According to PBEsol, a substitutional S impurity at the P site (SP) (site 4 of 8) in Al3Ga5P8 (space group Cm, No. 8) (1-in-16 replacement) has an energy of substitution of 0.33 eV. At the r2SCAN level, a neutral Co-on-Al antisite (CoAl) (next to 3 Al, 12 Co and 1 Nb) in Al2Co8NbTa (space group P3m1, No. 156) (supercell of 36 atoms) shows an electronic DOS in a window of about ±0.4 eV centered on the Fermi energy of 0.979 states/eV per atom, a near-EF spin polarization of -39.82 %, a total magnetization of the cell of 39.61 μ_B and a largest atomic spin magnetic moment of 1.831 μ_B.